Within r²SCAN, rhombohedral AlIrMo3Nb3 (space group R3, No. 146) (remark: doubtful) is found to have a resistivity from phonons at 300 K (in the basal plane) of 251.9 μΩ cm, a resistivity from phonons at 300 K (along c) of 229.3 μΩ cm, an electron-phonon coupling constant λ of 1.893 and an electrons' mean free path at 300 K of 0.724 nm.
Cu6GaGe (space group P-6m2) (on the lattice of Cu6SnGe) was studied in r²SCAN, where its resistivity from phonons at 300 K (in the basal plane) equals 10.62 μΩ cm, its resistivity from phonons at 300 K (along c) equals 8.472 μΩ cm, its electron-phonon coupling constant λ equals 0.422 and its electrons' mean free path at 300 K equals 9.603 nm.
Within GGA-PBEsol, bcc Ta (ε_[001] = -1%, uniaxial) is found to have a resistivity from phonons at 300 K (in the basal plane) of 12.62 μΩ cm, a resistivity from phonons at 300 K (along c) of 12.22 μΩ cm, an electron-phonon coupling constant λ of 0.947 and an electrons' mean free path at 300 K of 3.667 nm. Experimentally, unstrained Ta (Im-3m) has a resistivity of 12.3 μΩ cm (293 K) and an electron–phonon coupling constant of 0.65 (by McMillan's formula, from Tc and Debye temperature, mu* = 0.13). Experimentally, unstrained Ta (body-centered cubic, Im-3m) has a resistivity of 13.5 μΩ cm (293 K).
Within r²SCAN, trigonal InCu2Sb2 (space group P-3m1, No. 164) is found to have a resistivity from phonons at 300 K (in the basal plane) of 13.41 μΩ cm, a resistivity from phonons at 300 K (along c) of 21.06 μΩ cm, an electron-phonon coupling constant λ of 0.490 and an electrons' mean free path at 300 K of 9.012 nm.
Within r²SCAN, tetragonal InTi3 (space group I4/mmm, No. 139) is found to have a resistivity from phonons at 300 K (in the basal plane) of 28.91 μΩ cm, a resistivity from phonons at 300 K (along c) of 91.64 μΩ cm, an electron-phonon coupling constant λ of 0.348 and an electrons' mean free path at 300 K of 4.471 nm.
Within GGA-PBEsol, tetragonal WTi (space group I4/mmm, No. 139) is found to have a resistivity from phonons at 300 K (in the basal plane) of 32.87 μΩ cm, a resistivity from phonons at 300 K (along c) of 63.52 μΩ cm, an electron-phonon coupling constant λ of 0.974 and an electrons' mean free path at 300 K of 1.990 nm.
hexagonal SnAu2Ba2As (space group P-6m2, No. 187) was studied in r²SCAN, where its resistivity from phonons at 300 K (in the basal plane) equals 75.32 μΩ cm, its resistivity from phonons at 300 K (along c) equals 2133 μΩ cm, its electron-phonon coupling constant λ equals 0.609 and its electrons' mean free path at 300 K equals 3.848 nm.
trigonal YCa2S3 (space group P-3m1, No. 164) was studied in r²SCAN, where its resistivity from phonons at 300 K (in the basal plane) equals 26.37 μΩ cm, its resistivity from phonons at 300 K (along c) equals 130.9 μΩ cm, its electron-phonon coupling constant λ equals 0.281 and its electrons' mean free path at 300 K equals 8.125 nm.
Mg2IrCu3 (space group R-3m) was studied in r²SCAN, where its resistivity from phonons at 300 K (in the basal plane) equals 12.67 μΩ cm, its resistivity from phonons at 300 K (along c) equals 17.22 μΩ cm, its electron-phonon coupling constant λ equals 0.269 and its electrons' mean free path at 300 K equals 9.470 nm.
Within r²SCAN, hexagonal ZnNb4GeC2 (space group P-6m2, No. 187) (lattice parameters set to Nb4AlGeC2 values) is found to have a resistivity from phonons at 300 K (in the basal plane) of 66.50 μΩ cm, a resistivity from phonons at 300 K (along c) of 127.9 μΩ cm, an electron-phonon coupling constant λ of 0.827 and an electrons' mean free path at 300 K of 2.962 nm.
Within GGA-PBEsol, rhombohedral Al8Ti3Y (space group R3m, No. 160) (remark: doubtful) is found to have a resistivity from phonons at 300 K (in the basal plane) of 44.12 μΩ cm, a resistivity from phonons at 300 K (along c) of 49.42 μΩ cm, an electron-phonon coupling constant λ of 0.160 and an electrons' mean free path at 300 K of 7.272 nm.
Within GGA-PBEsol, hexagonal Zn2Cu3Sr (space group P6/mmm, No. 191) (lattice parameters set to SrRh3Zn2 values) is found to have a resistivity from phonons at 300 K (in the basal plane) of 12.98 μΩ cm, a resistivity from phonons at 300 K (along c) of 5.513 μΩ cm, an electron-phonon coupling constant λ of 0.331 and an electrons' mean free path at 300 K of 12.54 nm.
tetragonal Ru2MoW (space group P4/mmm, No. 123) was studied in r²SCAN (remark: doubtful), where its resistivity from phonons at 300 K (in the basal plane) equals 15.53 μΩ cm, its resistivity from phonons at 300 K (along c) equals 20.57 μΩ cm, its electron-phonon coupling constant λ equals 1.127 and its electrons' mean free path at 300 K equals 3.518 nm.
trigonal GaIn2Te3 (space group P-3m1, No. 164) ((0001) plane strained biaxially by +1%) was studied in r²SCAN, where its resistivity from phonons at 300 K (in the basal plane) equals 39.45 μΩ cm, its resistivity from phonons at 300 K (along c) equals 38.42 μΩ cm, its electron-phonon coupling constant λ equals 0.770 and its electrons' mean free path at 300 K equals 4.467 nm.
tetragonal CuMoZrHf (space group P4mm, No. 99) was studied in r²SCAN, where its resistivity from phonons at 300 K (in the basal plane) equals 29.31 μΩ cm, its resistivity from phonons at 300 K (along c) equals 28.39 μΩ cm, its electron-phonon coupling constant λ equals 0.637 and its electrons' mean free path at 300 K equals 3.771 nm.
Within GGA-PBEsol, tetragonal CdPtMg2Sr (space group I4mm, No. 107) (lattice parameters set to SrMg2PtIn values) is found to have a resistivity from phonons at 300 K (in the basal plane) of 15.42 μΩ cm, a resistivity from phonons at 300 K (along c) of 13.79 μΩ cm, an electron-phonon coupling constant λ of 0.322 and an electrons' mean free path at 300 K of 10.46 nm.